| compound | system | method | remark | quadrupole coupling C_Q of ¹⁷O [MHz] | field-gradient asymmetry η |
|---|---|---|---|---|---|
| amorphous InGaZnO₄ cooled from the melt at 3 K/ps | O atom (bonded to 2 In and 1 Ga; to 3 In and 1 Ga without the defect; 2.94 Å from the defect) at an O vacancy holding one H (charge +1; as H on metal; the missing O was bonded to 1 In, 1 Ga and 2 Zn; nearest metals Zn at 1.8 Å, In at 2.2 Å, Zn at 2.3 Å, Zn at 3.0 Å and Ga at 3.1 Å) | r2SCAN | such values missed their lab check; a learned potential made the glass | 3.71 | 0.49 |